First-principles data

## Nb$_2$P$_3$ in P$\bar{6}$m2, hexagonal
HSE06 results
calculated E$_{gap}$: 0.00 eV

## CsNaHgS$_2$ in I$\bar{4}$m2, tetragonal
vdW-DF-C09 results
calculated E$_{gap}$: 0.98 eV

## AgTl$_3$P$_2$Se$_2$ in P$\bar{4}$m2, tetragonal
SOGGA11-X results
remark: doubtful: the run may have ended in a false, metastable or unconverged electronic or spin state
calculated E$_{gap}$: 0.94 eV

## Ti$_2$HfNbC$_4$ in P4mm, tetragonal
HSE06 results
calculated E$_{gap}$: 0.00 eV